DFT results

The removal of one surface atom as Ge(g) on initially bare Ge(100), with buckled dimers (p(2×2)), after adsorbing 9.4 N per nm² (1.28 nm² cell) was studied in rev-vdW-DF2//r2SCAN+rVV10 (remark: not checked against measurements; a rebuilt layer, which a real surface needn't reach; an upper bound), where its removal energy at the easiest site found, with any ligands taken from the surface equals 5.41 eV.